Calculated properties

According to MACE-MPA-0 (machine-learned potential), trigonal ZnAs$_2$ (P$\bar{3}$m1) has a highest Gamma-point phonon wavenumber of the calculated cell of 147.9 cm-1. At the GGA-PBEsol level, rhombohedral LaPb$_3$ (R$\bar{3}$m) shows a highest Gamma-point phonon wavenumber of the calculated cell of 119.8 cm-1. At the GGA-PBEsol level, orthorhombic MnO (Cmc2$_1$) (-2% (001) biaxial strain) (remark: doubtful: it relaxed to a cell whose proportions differ from the given one's by over 8%) shows a highest Gamma-point phonon wavenumber of the calculated cell of 518.4 cm-1, a highest spin magnetic moment among all atomic sites of 3.661 μB, an energy relative to the unstrained structure of 2.746 meV atom⁻¹ and an avg. in-plane stress (+ = tension) of -1.798 GPa. Experimentally, unstrained MnO (Fm-3m) has an ordered moment of 5 μB (for Mn, neutron diffraction). At the r²SCAN level, orthorhombic CaMgSn$_2$O$_6$ (Imm2) shows a highest Gamma-point phonon wavenumber of the calculated cell of 748.8 cm-1. At the GGA-PBEsol level, rhombohedral NiO (R$\bar{3}$m) (-2.25% strain applied along the [11$\bar{2}$0] axis) shows a highest Gamma-point phonon wavenumber of the calculated cell of 430.9 cm-1, a highest spin magnetic moment among all atomic sites of 1.300 μB, an energy relative to the unstrained structure of 2.443 meV atom⁻¹ and a uniaxial stress σ (positive in tension) of -3.966 GPa. Experiment gives unstrained NiO (rhombohedral, R-3m) an ordered moment of 2 μB (for Ni, neutron diffraction). According to HSE, monoclinic Ba$_2$ZnO$_2$Br$_2$ (C2/m) has a highest Gamma-point phonon wavenumber of the calculated cell of 685.4 cm-1. At the GGA-PBEsol level, orthorhombic Ac$_2$Lu$_2$TeS$_5$ (Amm2) shows a highest Gamma-point phonon wavenumber of the calculated cell of 330.9 cm-1 and a mixing enthalpy with respect to Cmcm AcLuS$_3$ and Cmcm AcLuTe$_3$ of 58.03 meV atom⁻¹. At the GGA-PBEsol level, orthorhombic ordered Hg$_{0.25}$Cd$_{0.75}$O (Pmmm) (same cell size and shape as MnCd$_3$O$_4$) shows a highest Gamma-point phonon wavenumber of the calculated cell of 453.7 cm-1. According to HSE, BaSrTa4O12 (P2/m) has a highest Gamma-point phonon wavenumber of the calculated cell of 866.0 cm-1. According to PET-OMat-S (machine-learned potential), monoclinic Cu$_2$PbTe$_3$ (Cm) has a highest Gamma-point phonon wavenumber of the calculated cell of 173.7 cm-1. At the PET-OMat-S (machine-learned potential) level, monoclinic Cu$_2$CoCrO$_4$ (C2/m) (+1.2% (001) biaxial strain) shows a highest Gamma-point phonon wavenumber of the calculated cell of 718.0 cm-1, an energy relative to the unstrained structure of 2.254 meV atom⁻¹ and an avg. in-plane stress (+ = tension) of 2.638 GPa. According to GGA-PBEsol, Zn3CdTe4 (Amm2) has a highest Gamma-point phonon wavenumber of the calculated cell of 189.2 cm-1 and a mixing enthalpy with respect to P42/mnm ZnTe and P42/mnm CdTe of 10.83 meV atom⁻¹. According to r²SCAN, BaAgBiSeS2 (Pm) has a highest Gamma-point phonon wavenumber of the calculated cell of 241.5 cm-1 and a mixing enthalpy with respect to P21/m BaAgBiSe$_3$ and P21/m BaAgBiS$_3$ of 11.77 meV atom⁻¹. At the r²SCAN level, monoclinic ZnCdHgSe$_2$Te (Cm) shows a highest Gamma-point phonon wavenumber of the calculated cell of 202.1 cm-1 and a mixing enthalpy with respect to P3m1 Cd$_2$HgSe$_2$Te and P3m1 Zn$_2$HgSe$_2$Te of 0.102 meV atom⁻¹. According to GGA-PBEsol, Mg3ZnSe2Te2 (C2) has a highest Gamma-point phonon wavenumber of the calculated cell of 291.4 cm-1, a mixing enthalpy with respect to I$\bar{4}$2d Zn$_2$SeTe and I$\bar{4}$2d Mg$_2$SeTe of 9.906 meV atom⁻¹ and a hole eff. mass (directional harmonic avg.) of 0.430 m₀. At the r²SCAN level, tetragonal LuTi$_2$Co$_3$ (P4/mmm) (remark: doubtful: the cells may be in different spin or electronic states, so their differences needn't come from the stated change) shows a highest Gamma-point phonon wavenumber of the calculated cell of 319.7 cm-1. At the GFN1-xTB (tight binding) level, orthorhombic Al$_2$Ga$_2$P$_3$As (Fmm2) shows a highest Gamma-point phonon wavenumber of the calculated cell of 389.5 cm-1. At the LDA level, hexagonal BaCaSbH (P$\bar{6}$m2) shows a highest Gamma-point phonon wavenumber of the calculated cell of 896.9 cm-1. According to r²SCAN, triclinic YSc$_5$WO$_{12}$ (P1) has a highest Gamma-point phonon wavenumber of the calculated cell of 833.4 cm-1 and a mixing enthalpy with respect to R$\bar{3}$ Sc$_6$WO$_{12}$ and R$\bar{3}$ Y$_6$WO$_{12}$ of 7.664 meV atom⁻¹. According to r²SCAN, monoclinic CsKAg$_2$ZrS$_4$ (P2) has a highest Gamma-point phonon wavenumber of the calculated cell of 371.2 cm-1 and a mixing enthalpy with respect to C222 K$_2$Ag$_2$ZrS$_4$ and C222 Cs$_2$Ag$_2$ZrS$_4$ of 3.206 meV atom⁻¹. At the r2SCAN+D3(BJ) level, monoclinic PtSeS (P2/m) shows a highest Gamma-point phonon wavenumber of the calculated cell of 343.0 cm-1 and a mixing enthalpy with respect to R$\bar{3}$m PtS$_2$ and R$\bar{3}$m PtSe$_2$ of 3.800 meV atom⁻¹. At the HSE level, monoclinic Ag$_2$B$_2$TeS$_2$Se (C2) shows a highest Gamma-point phonon wavenumber of the calculated cell of 684.5 cm-1. According to HSE, monoclinic La$_2$Bi$_2$O$_4$SeS (Pm) has a highest Gamma-point phonon wavenumber of the calculated cell of 448.9 cm-1 and a mixing enthalpy with respect to P21/m LaBiO$_2$Se and P21/m LaBiO$_2$S of 3.035 meV atom⁻¹. According to r²SCAN, tetragonal HgIn$_2$Te$_4$ (P$\bar{4}$2m) has a highest Gamma-point phonon wavenumber of the calculated cell of 174.6 cm-1.